{"compound": "porous organosilicate glass (SiCOH) with a CH3:Si ratio of 2:3 (Si27C18O45H54 model)", "system": "reaction Si-CH3 + HF → Si-F + CH4 of one molecule with one Si-CH3 bond, lowest found in a search over such bonds", "method": "PBE0-D3(BJ) on r²SCAN+rVV10 geometries", "remark": "the same calculation in r2SCAN+rVV10 missed its lab check on reaction energies; the glass is a bond-switching model", "ΔEr (free gas + empty glass → reacted glass + free gaseous byproduct, < 0 if favorable) [eV]": -1.53}
{"compound": "Si(110) with a monolayer of H (one on each outermost Si atom)", "system": "etch step (*Si)(*SiH)SiF2 + HF(g) + NH3(g) → (*Si)SiF3 + *SiH2 + NH3(g) (HF breaking the Si-Si chain bond, with NH3 as the proton's relay; once the site has reacted with 1 HF), 1.25 nm² cell", "method": "transition-state theory on HSE06-D3(BJ)//r²SCAN+rVV10 with a CCSD(T) cluster correction", "remark": "r2SCAN+rVV10 missed its lab check on barriers", "log10 of the rate constant of crossing the barrier in s⁻¹ (from an intermediate, 25 °C)": 1.5, "log10 of the rate constant of crossing the barrier in s⁻¹ (from an intermediate, 250 °C)": 6.6, "log10 of the rate constant of crossing the barrier in s⁻¹ (from an intermediate, 600 °C)": 9.4}
{"compound": "amorphous Ga-Zn-O with Ga:Zn = 2:1", "system": "O atom (bonded to 1 Ga and 2 Zn; 3.77 Å from the defect) at interstitial H (charge +1; as a hydroxyl; nearest metals Ga at 2.4 Å, Ga at 2.5 Å, Zn at 2.8 Å, Zn at 2.9 Å and Zn at 3.3 Å)", "method": "LAK on r²SCAN geometries", "remark": "such values missed their lab check; a learned potential made the glass; includes a lasting rearrangement of the glass", "nuclear quadrupole coupling constant C_Q of ¹⁷O [MHz]": 3.69}
{"compound": "binding of the CHO2⁻ anion to [Cu(H2O)6]²⁺ yielding [Cu(CHO2)(H2O)5]⁺ + H2O in water", "system": "ligand, in any protonation state: formate", "method": "PBE0-D3(BJ)/SMD//B3LYP-D4 with no outer waters", "remark": "the same calculation in ωB97M-V/SMD missed its lab check; the method's mean absolute error on like measurements is 8.8 log units", "base-10 logarithm of the binding constant K at 25 °C": 9.1}
{"compound": "near-surface diffusion of O away from the bulk in Al/Ir-terminated IrAl(110)", "system": "the most weakly bound atom of an adsorbed layer of 9.8 O atoms/nm² (5 per cell), with the others left on the surface, from its most stable site up to 2.15 Å deep to that on the surface", "method": "RPBE on rescaled rev-vdW-DF2 geometries", "remark": "not checked against measurements; the saddle leads to a state with another adatom moved", "overall activation barrier Ea (not ZPE-corrected) [eV]": 0.24}
{"compound": "cyclo-[CH(SiI3)CHCHCHCH] on Si-terminated NiSi2(111)", "method": "r²SCAN+rVV10//rev-vdW-DF2", "remark": "the same calculation in rev-vdW-DF2 missed its lab check", "ΔE_ads (negative for stable adsorption) [eV]": -1.84, "formation energy ΔEf with respect to gaseous HI, SiH4, CH4 and H2 [eV]": 2.65}
{"compound": "Pt", "space_group": "Fm-3m", "system": "Cl migration by the interstitial mechanism, at the highest saddle for diffusion in three dimensions, Cl next to 6 Pt", "method": "r²SCAN", "remark": "run without spin, though r2SCAN would give the crystal moments", "Bader charge on Cl [e]": -0.24, "QTAIM atomic basin volume of Cl [Å^3]": 11.4}
{"compound": "wurtzite OZn", "space_group": "P6_3mc, No. 186", "system": "oxygen–zinc divacancy (V_O–V_Zn), charge +1, spin 1/2, about C1 symmetry, nucleus: O with 4 Zn at 1.96 to 1.98 Å, 3.02 Å from the atom with the most spin", "method": "PBEsol on HSE06 geometries", "isotropic hyperfine interaction with the oxygen-17 nucleus [MHz]": -1.14, "A_dip(¹⁷O) (A∥ = A_iso + 2A_dip) [MHz]": -6.10, "¹⁷O quadrupolar coupling constant CQ [MHz]": -0.61, "Voronoi spin population of the atom [electrons]": 0.036}
{"compound": "ZnCl + OAc dissociation channel of the isolated ZnCl(OAc) molecule", "method": "PBE0-D3(BJ)//ωB97X-D3(BJ)", "remark": "not checked against measurements", "energy required to break the bond at T = 0 K [eV]": 4.13}
{"compound": "rhombohedral BaTiO3", "space_group": "R3m", "system": "interstitial C, in the growth that favours it most, with chemical potentials relative to the elements of 0 eV for C", "method": "r²SCAN with HSE06 band edges", "remark": "a lower state may be missing; not checked against measurements", "ΔEf(q = +4) with the Fermi energy at the VBM [eV]": -6.05, "ΔEf(q = +3) with the Fermi energy at the VBM [eV]": -3.27, "ΔEf(q = +2) with the Fermi energy at the VBM [eV]": -0.82, "ΔEf(q = +1) with the Fermi energy at the VBM [eV]": 2.85, "ΔEf(q = 0) with the Fermi energy at the VBM [eV]": 5.38, "ΔEf(q = -1) with the Fermi energy at the VBM [eV]": 8.44}
{"compound": "addition OsO4(g) + NH3(g) → OsO3(NH2)(OH)(g)", "method": "transition-state theory with Eckart tunneling on ωB97M-V//ωB97X-D3(BJ)", "remark": "not checked against measurements; may be far slower at low pressure", "common logarithm of the limiting high-pressure reaction probability per collision at 100 °C": -21.6, "common logarithm of the limiting high-pressure reaction probability per collision at 200 °C": -17.9, "common logarithm of the limiting high-pressure reaction probability per collision at 300 °C": -15.5, "common logarithm of the limiting high-pressure reaction probability per collision at 400 °C": -13.7}
{"compound": "lithium–gold neutral-atom pair in isolation", "system": "lowest electronic state found, relative to the separate atoms", "method": "scalar-relativistic LDA", "remark": "not checked against measurements", "interaction energy at a separation of 0.125 Å [eV]": 9757.4, "interaction energy at a separation of 0.15 Å [eV]": 6925.9, "interaction energy at a separation of 0.2 Å [eV]": 3830.1, "interaction energy at a separation of 0.25 Å [eV]": 2348.3, "interaction energy at a separation of 0.3 Å [eV]": 1545.9, "interaction energy at a separation of 0.35 Å [eV]": 1059.2}
{"compound": "clean TiN(100)", "system": "aniline adsorbed, 1.16 nm² cell, gas at 10 Pa", "method": "transition-state theory on r²SCAN+rVV10", "remark": "not checked against measurements", "log10 of the equilibrium fractional coverage by the intact molecule at 250 °C, ignoring reactions": -1.3}
{"compound": "F at the metal/ceramic-type coincidence boundary joining Ir(111) to the Si-terminated (111) face of 3C-SiC", "system": "one solute atom per 0.77 nm², matched at 4:3 surface cells, rotated by 30°, SiC strained by 1.9% and 1.9%", "method": "r²SCAN", "remark": "this method missed its lab check; an idealized interface, with no sites tried inside the SiC; the conductor would break within itself first; includes a transfer of charge that parted faces wouldn't have", "change in ideal work of separation per segregant atom, Rice-Wang thermodynamic model, segregant on the SiC fracture surface (negative if embrittling) [eV]": -4.85, "change in ideal work of separation per unit area on solute segregation, solute remaining on the SiC surface [J m⁻²]": -1.01}
{"compound": "dehydrated amorphous SiO2 with strained, exposed Si sites and 1.4 free OH/nm²", "system": "N atom (bonded to 2 C and Si, and to Si of the surface) of intact adsorbed SiMe3(NEt2), coverage 0.69 per nm²", "method": "HSE06 ΔSCF on r²SCAN+rVV10 geometries", "remark": "its lab check passed, but had no case like this; one small patch, and a learned potential made the glass; the surface is metastable, as it has a lower form", "N 1s BE (vs. E_vac of the adsorbate-free surface, one-point calibration to experiment) [eV]": 405.95}
{"compound": "gaseous Cu(acac)2", "system": "name: bis(acetylacetonato)copper", "method": "r²SCAN-D4//ωB97X-D3(BJ)", "remark": "not checked against measurements", "IE_v [eV]": 7.52, "electron affinity at the fixed neutral geometry [eV]": 0.41, "adiabatic electron affinity Eea [eV]": 1.00, "vertical detachment energy of the anion [eV]": 2.14}